Simulation summary

O6Ti2W (C2, No. 5) by MACE-MPA-0 (machine-learned potential) (remark: doubtful: it relaxed to a cell whose proportions differ from the given one's by over 8%) -> wavenumber of the lowest-lying optical phonon at the Brillouin zone centre (negative if imaginary) 49.22 cm⁻¹
Ga8P3Sb5 (P3m1, No. 156) by PET-OMAD-S (machine-learned potential) -> wavenumber of the lowest-lying optical phonon at the Brillouin zone centre (negative if imaginary) 24.09 cm⁻¹
Al3In5N4Sb4 (R3m, No. 160) by PET-OMAD-S (machine-learned potential) -> wavenumber of the lowest-lying optical phonon at the Brillouin zone centre (negative if imaginary) -25.36 cm⁻¹
Ba2Cu3NiSi2 (P3m1, No. 156) by DFT-HSE06 -> wavenumber of the lowest-lying optical phonon at the Brillouin zone centre (negative if imaginary) 37.67 cm⁻¹
AlNb4Sn (I422, No. 97) by DFT-PBEsol -> wavenumber of the lowest-lying optical phonon at the Brillouin zone centre (negative if imaginary) 82.59 cm⁻¹
CdHg4Se2Te3 (I-4m2, No. 119) by DFT-r2SCAN -> wavenumber of the lowest-lying optical phonon at the Brillouin zone centre (negative if imaginary) 15.33 cm⁻¹
LaNiAs2 (P4/nmm) by DFT-PBEsol -> wavenumber of the lowest-lying optical phonon at the Brillouin zone centre (negative if imaginary) 19.44 cm⁻¹
FMoTe2 (R-3m, No. 166) by PET-OMat-S (machine-learned potential) -> wavenumber of the lowest-lying optical phonon at the Brillouin zone centre (negative if imaginary) -107.6 cm⁻¹